Simulation summary

amorphous In-Ga-Zn-O (In:Ga:Zn = 2:3:1), H atom (of a hydroxyl; nearest O at 0.971 and 2.44 Å; its O has Ga at 1.89 Å (which has 4 O), Ga at 2.11 Å (5 O)) at interstitial H (charge +1; as a hydroxyl; nearest metals Ga at 2.4 Å, Ga at 2.5 Å, Ga at 3.2 Å, Ga at 3.2 Å and In at 3.5 Å); r2SCAN (remark: such values missed their lab check, which had only other elements; a learned potential made the glass; includes a lasting rearrangement of the glass); electric quadrupole coupling constant C_Q of the ²H nucleus 0.283 MHz; quadrupolar asymmetry parameter η<sub>Q</sub> 0.04
Al on Ga's site with added H near the interface of amorphous SiO2 on β-Ga2O3(-201), at a depth of 2.5 Å inside the β-Ga<sub>2</sub>O<sub>3</sub>, measured from interface 1; r2SCAN (remark: one site in one model; this method missed its lab check); O–H interatomic distance, q = +1 0.975 Å; harmonic O-H stretch wavenumber, charge state +1 3539 1/cm; anharmonic O-H stretch LVM frequency, charge state +1 3306 1/cm; harmonic vibrational frequency of the O-D stretch, charge +1 2577 1/cm; anharmonic O-deuterium stretching vibrational frequency in the +1 charge state 2453 1/cm
α-gallium nitride, Cd<sub>Ga</sub>-Mg<sub>Ga</sub> associate, net spin moment: 1 μB for charge -1, 0 μB for charge -2; r2SCAN (remark: the pair isn't bound at some charges); mass-weighted lattice relaxation ΔQ between the -1 and -2 charge states 1.16 amu^½ Å; ΔR<sub>max</sub> between charge states -1 and -2 0.06 Å
IGZO (InGaZnO<sub>4</sub>) (space group P2/m), O<sub>i</sub>-O<sub>i</sub> associate, ordered cation arrangement, net magnetization 1 μB (q = +1), 0 μB (q = 0); HISS (remark: one charge is never the lowest (negative U); the pair isn't bound at some charges; such values missed their lab check); E<sub>rel</sub> (q = +1, from the q = 0 geometry) 1.39 eV; E<sub>rel</sub> (q = 0, from the q = +1 geometry) 2.04 eV